Simulation summary

formula & symmetry & system & functional & remark & result \\
\hline
amorphous Ga2O3 & - & O atom (bonded to 4 Ga; to 3 Ga without the defect; 2.97 Å from the defect) at interstitial H (charge -1; as a hydroxyl; nearest metals Ga at 2.6 Å, Ga at 2.6 Å, Ga at 2.8 Å, Ga at 2.9 Å and Ga at 3.1 Å) & DFT-r2SCAN & not checked against measurements; a learned potential made the glass; metals trap two of the electrons, and in HSE06 such forms are almost never as stable as charge +1; includes a lasting rearrangement of the glass; without the cell's charged background, about 0.2 eV higher per unit of positive charge; with the core hole its sign may differ & ΔE$_B$(O 1s, initial state) with respect to the pristine-film O average 0.29 eV; ΔE$_B$(O 1s, initial state) with respect to the same site in the defect-free cell 0.26 eV \\
Ti on a Cu site at the Σ5 (310)[001] symmetric tilt grain boundary of θ-phase CuAl$_2$ & - & solute coverage of one atom per 0.91 nm² & RPBE & not checked against measurements; a lower, rearranged form isn't counted & Rice-Wang change in cleavage work per impurity atom (negative when embrittling), impurity at its minimum-energy site on either cleaved surface 0.02 eV \\
otherwise H-terminated Si(110) & - & band of the antisymmetric Ge-H stretch of GeH3 bonded to Ge (one mode per cell) at the reacting site before the step GeH3* → GeH* + H2(g) (at two bonded surface atoms (Ge-GeH3 and Ge-H)), cell area 1.3 nm² & DFT-PBEsol & - & harmonic wavenumber 2075 cm^-1 \\
h-BN on monolayer MoS2 & - & model's 52 S atoms bonded to three Mo in the monolayer MoS2 in a stack & PBEsol on HSE06+D3(BJ) geometries & atoms' shifts narrowly missed their lab check; one small model of the interface & mean initial-state S 2p binding-energy shift (relative to the mean line inside the monolayer MoS2) 0.00 eV; lowest initial-state S 2p binding-energy shift (relative to the mean line inside the monolayer MoS2) 0.00 eV; highest initial-state S 2p binding-energy shift (relative to the mean line inside the monolayer MoS2) 0.00 eV \\
electron-attachment-induced cleavage of vapor-phase H$_2$O into neutral OH and the atomic hydrogen anion & - & - & B2GP-PLYP-D3(BJ)//ωB97X-D3(BJ) & not checked against measurements & thermodynamic threshold (T = 0 K) 4.42 eV \\
wurtzite ZnO & P63mc & Sb on Zn's site, charge +2, spin 1/2, about C3v symmetry, nucleus: Sb with 4 O at 1.99 Å, part of the defect and with the most spin & DD-PBE0 on HSE06 geometries & this charge is never the stable one & ¹²¹Sb nuclear quadrupole coupling constant -30.6 MHz; integrated spin magnetization in the atom's Voronoi volume 0.227 electrons \\
zinc-blende SiGe & - & diffusion of interstitial S, an ordered alloy, path: the lowest for long-range travel, charge 0 & DFT-r2SCAN & a rival form or path lies close; not checked against measurements & ΔP$_{min}$, lowest principal value of the transition-state elastic dipole tensor less the orientational average of the ground-state one (P > 0 for expansion) -8.2 eV; ΔP$_2$ (ΔP$_1$ ≤ ΔP$_2$ ≤ ΔP$_3$), principal values of the saddle-point elastic dipole minus the orientation-averaged ground-state dipole, positive = expansive -2.7 eV; max. principal value of the migration dipole tensor, transition state minus orientational average of the ground state (> 0 for expansion) 11.5 eV \\
gaseous BMe2I & - & name: iododimethylborane & ωB97M-V//ωB97X-D3(BJ) & not checked against measurements; the ion is at best metastable & AEA -0.04 eV; negative-ion vertical detachment energy 0.83 eV \\
P-4m2 phase of Si$_3$Ge with tin substituted for 3.12% of its germanium atoms (3.8×10²⁰ dopants per cm³) & - & ordered alloy host, periodically repeated neutral impurities of -42m point symmetry, r2SCAN lattice of the dopant-free host & DFT-r2SCAN & not checked against measurements & avg. NN bond length at the Sn atom 2.527 angstrom; displacement of the Sn atom from its ideal lattice site 0.00 angstrom; average distance from the original host atom to its nearest neighbors before substitution 2.396 angstrom \\
clean β-Si$_3$N$_4$(0001) surface & - & C atom (bonded to 3 H and C) of intact adsorbed acetic acid, adsorption density 0.67 nm⁻² & r2SCAN+rVV10 & the surface is metastable, as it has a lower form; at best metastable, as a reacted form is lower & shortest C–H bond 1.09 angstrom; max. C-H bond distance 1.10 angstrom; C–C bond length 1.52 angstrom; z − z(top heavy atom of the adsorbate-free surface) 2.1 angstrom \\
CHCHCO(a) → CCHCO(a) + H(a) on the Ru(0001) facet & - & - & r2SCAN+rVV10//rev-vdW-DF2 & the same calculation in rev-vdW-DF2 missed its lab check & forward barrier E$_a$,fwd, referenced to the adsorbed reactant 0.37 eV \\
adlayer of NO on the Si-terminated (111) surface of NiSi$_2$ & - & surface cell area 1.15 nm² & RPBE//rev-vdW-DF2 & not checked against measurements; the surface itself rearranges; at best metastable in rev-vdW-DF2 & ΔE$_{ads}$ per adsorbate (mean, 7.8 nm^-2, negative = exothermic) -1.24 eV; ΔE$_{ads}$ per adsorbate (mean, 8.7 nm^-2, negative = exothermic) -1.21 eV \\